Calculated properties

AlInScN₃ (P3m1) (biaxial ε∥ = +2%, (0001) plane) was studied in AM05, where its calculated minimum direct band gap equals 2.193 eV.